Simulation summary

H/Si(111), reaction SiHCl3(g) + H* → SiHCl2* + HCl(g) (exchange with a surface group; the two bonds swap partners) at a surface Si atom, 1.15 nm² cell / rev-vdW-DF2//r2SCAN+rVV10 (remark: not checked against measurements) / adsorption energy before reaction (negative if bound) -0.27 eV / reaction energy (from the separated reactants to the separated products) 0.49 eV / reaction energy (from the separated reactants to the adsorbed products, before desorption) 0.27 eV / desorption energy of the gaseous product 0.22 eV
OH-covered a-SiO2 with 4.1 OH nm⁻², reaction O-H* + SiMe3(NMe2) → O-SiMe2(NMe2)* + CH4 (first ligand exchange), 1.45 nm² cell / ωB97M-V//r2SCAN+rVV10 with a CCSD(T) cluster correction (remark: not checked against measurements; one patch of a glass that a learned potential made) / adsorption energy before reaction (negative if bound) -1.09 eV / reaction energy (from the separated reactants to the separated products) -1.92 eV / reaction energy (from the separated reactants to the adsorbed products, before desorption) -2.14 eV / desorption energy of the gaseous product 0.23 eV